Computed values

With PBEsol, we obtain for the intermetallic MnFe2Ni9(0001) surface [P-3m1] (12.1 Å slab) a mean distance to the nearest neighbour of 2.444 Å, a distance between the film's outermost nuclei of 10.05 Å and a shortest distance between two atoms of 2.425 Å.
Calculations on the (100) surface of Li3PSe4 [I-42m] (6.0 Å film) with RPBE+D3 (remark: doubtful: it includes the strain energy of another functional's geometry) yield a surface energy of 0.49 J/m².
With r²SCAN, we obtain for the (100) surface of yttrium manganese arsenide YMnAs2 [P4/nmm] (5.8 Å slab) a density of states within about 0.2 eV of the Fermi level of 0.443 states/eV per atom, a spin polarisation near the Fermi level of 18.74 % and a largest spin moment on one atom of 3.446 μB.
Calculations on Pb3SiC2 [P3m1] with rev-vdW-DF2 yield a volume of 20.7 Å³ per atom.
Calculations on the intermetallic Co2FeAl(110) surface [Fm-3m] (6.0 Å slab) with PBE (remark: doubtful: it includes the strain energy of another functional's geometry) yield a surface energy of 2.67 J/m².
With PBEsol, we obtain for P_S (site 1 of 5) in Zn6S5Se [P3m1] (6.67% P doping) (remark: doubtful) a net spin moment of the cell of 0.257 μB and a largest spin moment on one atom of 0.035 μB.
Calculations on the (110) surface of CoGe [Pm-3m] (12.2 Å film) with PBEsol yield a density of states within about 0.2 eV of the Fermi level of 0.649 states/eV per atom, a spin polarisation near the Fermi level of -5.42 % and a largest spin moment on one atom of 0.692 μB.
With HSE06@PBE, we obtain for the (010) surface of Ba2LaTaO6 [C2/m] (6.1 Å film) an ionization energy of 5.70 eV.